KPO2NH (No. 148); hybrid DFT (HSE06); calculated Eg: 7.1 eV